compound	symmetry	case	method	remark	result
GeSeTe	C2/m	sheet, 1 layer	LDA	-	electron work function 4.94 eV
Au₃In₂Bi (010) surface	Cmcm	11.5 Å thin film	LDA	doubtful: it includes the strain energy of another functional's geometry	γ_surf 0.91 J/m²
AgCd₂GaS₂Se₂	Pm	aluminum at the gallium position (Al_{Ga}), 1 in every 4 substituted	HSE06	-	calculated max. energy gap near E_F 0.337 eV; calculated energy separation between the highest filled and lowest empty states 0.337 eV
GeSc2Te4	I-4m2	(100) surface, 8.7 Å film	LDA	-	calculated minimum vertical band gap 0.645 eV
Ti₂Co₃NiSi₄	C222	-	vdW-DF3-opt2	-	DOS within ~0.4 eV of E_F 0.675 states/eV per atom
TlCrOsO6	P312	(11-20) surface, 7.6 Å film	EV93	-	magnetization M 0.11 Bohr magnetons per atom
Ta5NbMo6	Immm	-	HSE12s	-	DOS within ~0.4 eV of E_F 0.672 states/eV per atom
Mg₆Bi₂N	Fm3̄m	neutral magnesium on the bismuth site (Mg_{Bi}), 36-atom supercell, referenced to the pure elements	HSE06	doubtful: it includes the strain energy of another functional's geometry	energy of formation 0.78 eV
BaPb2F5I	P4/nmm	(100) surface, 9.0 Å film	PBEsol	-	calculated minimum vertical band gap 3.070 eV
HfV₂Ag₂	Cmcm	-	PBEsol	-	enthalpy of formation 0.09 eV per atom
IrPtPd₂Ge₄	Pm	-	PET-OMAD-S (machine-learned potential)	-	polycrystalline transverse sound velocity 2.218 km/s; θ_D from elastic constants 295.6 K
Zr₂Ta₂Rh (101) surface	I4/mmm	6.5 Å thin film	PBEsol	-	electron work function 3.16 eV
MgCd₃Hg₂Te₆	P1	phosphorus at the tellurium position (P_{Te}) (site 1 of 6), 1 in every 12 substituted	r²SCAN	-	energy of substitution 1.71 eV
PtPd₂Au (112̄0) surface	C2/m	6.9 Å thin film	vdW-DF2	-	calculated E_g 0.00 eV
LaTaO4	Cmc21	Nb substituting for La, 1 in 4	PBEsol	doubtful: differences from other cells or methods may come from unequal k-meshes, smearings or other settings	largest on-site spin moment 0.599 μ_B
magnesium chromate(VI) (MgCrO₄)	C2/m	neutral magnesium vacancy (V_{Mg}) (site 2 of 2), periodic cell with 24 atoms	HSE03	doubtful	calculated max. energy gap near E_F 1.518 eV
RbCrI₃ (100) surface	C2/m	6.8 Å thin film	HSE12	doubtful: the cell's symmetry or starting geometry may have kept it from a lower structure	electron affinity (EA) 2.88 eV
ordered Mg₀.₅Zn₀.₅Se	Cm	aluminum at the zinc position (Al_{Zn}) (site 1 of 4), 1 in every 8 substituted	mBEEF	doubtful: it includes the strain energy of another functional's geometry	energy of substitution 1.15 eV
Ta₃WS₆Se₂	Imm2	antimony at the selenium position (Sb_{Se}), 1 in every 4 substituted	LDA	-	DOS within ~0.4 eV of E_F 0.504 states/eV per atom
Y₇Ga₃N₂	P2/m	indium at the gallium position (In_{Ga}) (12-fold site), 1 in every 6 substituted	PET-MAD-S 1.6 (machine-learned potential)	-	energy of substitution -0.30 eV
SrPtZn	P-62m	-	HSE06	-	calculated E_g 0.00 eV
BaH₂O₇Cl₂	C2/c	phosphorus at the oxygen position (P_{O}) (site 4 of 4), 1 in every 14 substituted	r²SCAN	-	net spin magnetization integrated over the cell 1 μ_B; largest on-site spin moment 0.406 μ_B
Hf3Zr3FeBi2	P31m	Sc substituting for Zr, 1 in 9	r²SCAN	-	a 7.794 Å; lattice parameter c 3.724 Å; mean distance between the dopant and its 13 nearest neighbours 3.298 Å; per-atom volume change ΔV/V_0 0.650 %
Ag₁₃In₂	P1̄	-	PBEsol	-	bulk modulus B 111 GPa
MoIr₂Co	Cmcm	neutral iridium on the molybdenum site (Ir_{Mo}), periodic cell with 32 atoms	r²SCAN	-	DOS within ~0.4 eV of E_F 0.630 states/eV per atom; spin polarization near the Fermi level 13.43 %; net spin magnetization integrated over the cell 13.94 μ_B; largest on-site spin moment 1.699 μ_B
CrIr₂Rh	P4/mmm	neutral rhodium vacancy (V_{Rh}), 32-atom supercell, referenced to the pure elements	r²SCAN+rVV10	-	energy of formation 2.98 eV
MnAg₃S₄	I4̄2m	-	r²SCAN	-	a 5.681 Å; lattice parameter c 10.73 Å; volumetric mass density 4.862 g/cc; average distance from each atom to its closest neighbor 2.292 Å; shortest interatomic distance 2.160 Å
Ba₂TlPCl₂	P6̄m2	-	GLLB-SC	-	average electron effective mass 0.56 m_0
ordered CrW₀.₅Mo₀.₅C₂	Pmm2	neutral chromium vacancy (V_{Cr}) (site 1 of 2), periodic cell with 32 atoms	r²SCAN	-	mean outward relaxation of the nearest neighbours around the defect 0.119 Å; max. displacement of host atoms 0.136 Å
MgNi₂In₄	R3̄m	cobalt at the nickel position (Co_{Ni}), 1 in every 8 substituted	PBEsol	-	DOS within ~0.4 eV of E_F 0.522 states/eV per atom
Hf₂VS₂Se₄	Cm	2D slab, 2-layer	r²SCAN+D3(BJ)	-	average distance from each atom to its closest neighbor 2.518 Å; thickness excluding van der Waals radii 9.341 Å; mean interlayer distance 6.120 Å
Mg₆Cd₉Bi₂Se₁₃	Cm	dopant pair: middle	HSE06	-	calculated max. energy gap near E_F 1.278 eV; calculated energy separation between the highest filled and lowest empty states 1.278 eV